First-principles data

| formula | system | theory | remark | nearest-neighbor distance from the molecule's H to surface Hf [Å] | height of the precursor Hf atom above the topmost heavy atom of the undisturbed layer [Å] | net Bader charge of the adsorbed molecule [e] |
|---|---|---|---|---|---|---|
| amorphous HfO2 with 6.7 OH per nm² | tetrakis(dimethylamido)hafnium adsorbed on a full inhibitor layer of (diethylamino)trimethylsilane (bound by SiMe3(NEt2) + H* → SiC3H9* + C4H11N; 2.5 per nm²), less one molecule per cell,, 1.19 nm² cell | r2SCAN+rVV10 | one patch of a glass that a learned potential made | 2.71 | 0.2 | 0.01 |